Formula	Symmetry	System	Method	Remark	Result	experiment
Sr2BiNbO6	P4/mmm	-	MACE-MPA-0 (machine-learned potential)	without LO-TO splitting	maximum zone-center phonon frequency (no LO-TO splitting) 681 cm⁻¹	-
Si2CO6	C2, no. 5	at 10 GPa	PBEsol	-	calculated band-gap energy 6.6 eV	-
ZrMoN2	P-3m1	+3% biaxial strain in the (11-20) plane, other dimensions held	LDA	-	electronic DOS in a window of about ±0.2 eV centered on the Fermi energy 0.320 states/eV per atom; strain energy E_s 46.00 meV/atom; average in-plane stress (tensile positive) 21.55 GPa	-
orthorhombic tin selenide	Pnma, no. 62	+2.4% biaxial strain in the (100) plane	GLLB-SC	-	electron effective mass 0.21 m0	-
WSeTe	R3m, no. 160	-	PBE+D3(BJ)	-	volume 22 Å3/atom	-
Ga2Sb2SeTe5	Cm, no. 8	-	PBE+D3(BJ)	-	volume 28 Å3/atom	-
10H-silicon carbide	P3m1, no. 156	+1.2% uniaxial strain along [1-100]	HSE06@PBE	-	calculated minimum direct band gap 4.119 eV	unstrained SiC (cubic, F-43m): smallest direct gap = 6.0 eV (300 K)
SnMgO2 (tin magnesium oxide)	-	isolated sheet	PBEsol	-	lowest zone-center optical phonon frequency (negative if imaginary) 191.6 cm⁻¹	-